Calculated properties

## KScZr2O6 (space group Pmm2), at 12 GPa
vdW-DF2 results
me*: 0.95 m_e

## CaPbHfTiO6 (space group Pm), at 12 GPa
LAK results
remark: doubtful: the cells may differ in a second way, such as a distortion that only some of them made, so their differences needn't come from the stated change
me*: 0.81 m_e

## CuGaSSe (space group Cc), at 8 GPa
DFT (PBE) results
me*: 0.12 m_e

## SnSi₆C₇ (space group R3m, rhombohedral), +2% biaxial strain in the (11-20) plane
DFT (LDA) results
me*: 0.43 m_e

## ordered AlP₀.₅As₀.₅ (space group Ima2, orthorhombic)
DFT (r2SCAN) results
me*: 0.30 m_e

## Sr2ScNbO6 (space group P4/mmm)
DFT (PBEsol) results
remark: doubtful
me*: 0.42 m_e

## 2H-gallium phosphide, +1% uniaxial strain along [1-100]
WC results
me*: 0.17 m_e
experimental value: unstrained GaP (F-43m): electron mass 0.254 m_e

## ordered MgS₀.₆Se₀.₄ (space group I4̄m2, tetragonal)
revTPSS results
me*: 0.24 m_e

## CdHgZn2S4 (space group P3m1), +3% biaxial strain in the (0001) plane
PBEsol+D3 results
me*: 0.10 m_e

## 8H-zinc sulfide (space group P6₃mc, hexagonal)
DFT (PBE) results
me*: 0.17 m_e
experimental value: ZnS (hexagonal (C6v)): electron mass 0.28 m_e (single crystal)

## Hf₂GeSiO₈ (space group Cmmm, orthorhombic)
DFT (PBEsol) results
me*: 0.40 m_e

## GeSi₁₁ (space group Cm, monoclinic)
DFT (PBE) results
remark: doubtful
me*: 0.27 m_e